At the r²SCAN+rVV10 level, Cu4WSe5 [Cm, No. 8] shows a magnetization M of 0.00 μB per atom. At the r2SCAN level, Y6Fe3Ni [Amm2, No. 38] (remark: the magnetic order is undecided) shows a magnetization M of 0.42 μB per atom. At the r2SCAN level, BaSrLaMnSiHF4 [R3m, No. 160] shows a magnetization M of 0.00 μB per atom. According to r2SCAN, FeNb4Te4 [P4/mcc, No. 124] (remark: the magnetic order is undecided) has a magnetization M of 0.00 μB per atom. According to r2SCAN, Ca4HfAs4 [P212121] has a magnetization M of 0.00 μB per atom. At the r2SCAN level, YTa3N6 [P21/m, No. 11] shows a magnetization M of 0.00 μB per atom. According to r²SCAN+rVV10, NiTi2Te5 [Pm, No. 6] has a magnetization M of 0.00 μB per atom. According to r²SCAN+rVV10, BiNbSbSe6 [P21/m, No. 11] has a magnetization M of 0.00 μB per atom. At the r²SCAN+rVV10 level, BeBiP [Pbcm, No. 57] shows a magnetization M of 0.00 μB per atom. According to r2SCAN, AgNbO4 [P-1, No. 2] (remark: the magnetic order is undecided) has a magnetization M of 0.00 μB per atom. According to r2SCAN, Hf6N5 [P63/mcm, No. 193] (remark: the magnetic order is undecided) has a magnetization M of 0.04 μB per atom. According to r2SCAN, BaMo2O7 [Cmc21, No. 36] has a magnetization M of 0.00 μB per atom. According to r2SCAN, VWNi2 [Pm] (remark: the magnetic order is undecided) has a magnetization M of 0.00 μB per atom. At the r²SCAN+rVV10 level, Cu2CoSe3 [P-3m1, No. 164] shows a magnetization M of 0.00 μB per atom. According to r2SCAN, Hf3WN6 [Pmn21] has a magnetization M of 0.00 μB per atom. At the r2SCAN level, Sc2InN3 [I4mm, No. 107] shows a magnetization M of 0.00 μB per atom. According to r²SCAN+rVV10, InGaSe3 [Cc, No. 9] has a magnetization M of 0.00 μB per atom. At the r2SCAN level, NbO2F [R-3m, No. 166] shows a magnetization M of 0.00 μB per atom. According to r2SCAN, Co2O(AsO4) [C2/c] has a magnetization M of 0.00 μB per atom. According to r²SCAN+rVV10, MoGe3P5 [P63/mmc, No. 194] has a magnetization M of 0.00 μB per atom. At the r2SCAN level, CsFeSiO4 [Pmc21, No. 26] shows a magnetization M of 0.00 μB per atom. At the r2SCAN level, Ni2Pd5Te [C2/m, No. 12] (remark: the magnetic order is undecided) shows a magnetization M of 0.00 μB per atom. According to r2SCAN, Sc2O3 [Pmma, No. 51] has a magnetization M of 0.00 μB per atom. At the r2SCAN level, V2NiH6 [Cm, No. 8] shows a magnetization M of 0.00 μB per atom.